{"compound": "CaRuIrSi₂(100) surface", "space_group": "I4̄m2", "system": "4.1 Å film", "method": "GGA-PBEsol", "surface energy σ [J/m²]": 2.11}
{"compound": "beta-TaNO(100) surface", "system": "14.7 Å film", "method": "TASK", "E_vac − E_VBM [eV]": 6.88}
{"compound": "YPd₂Zn₄(100) surface", "space_group": "P4₂/mnm", "system": "7.3 Å film", "method": "GGA-PBEsol", "work function Φ [eV]": 4.16}
{"compound": "Co3Si", "space_group": "I4/mcm", "method": "GGA-PBEsol", "a-axis lattice constant [Å]": 4.763, "c [Å]": 7.244, "crystal density [g/cm³]": 8.279, "mean nearest-neighbour distance [Å]": 2.294, "shortest interatomic distance [Å]": 2.265}
{"compound": "NiSi2", "space_group": "Fm-3m", "system": "Re substituting for Si, 1 in 32", "method": "r2SCAN+rVV10+SOC", "remark": "doubtful", "ΔE_sub [eV]": 1.14}
{"compound": "Cs₂WO₂F₄", "space_group": "C2/m", "method": "HSE", "shortest interatomic distance [Å]": 1.800}
{"compound": "SrAg2SeTe", "space_group": "P3m1", "system": "neutral Sr vacancy, 30-atom cell, from the pure elements", "method": "PET-OMat-S (machine-learned potential)", "defect formation energy [eV]": 4.29}
{"compound": "Pd₂Au₃In₃", "space_group": "P31m", "system": "neutral gold-on-palladium antisite defect, 24-atom cell, from the pure elements", "method": "r2SCAN+SOC", "defect formation energy [eV]": 0.95}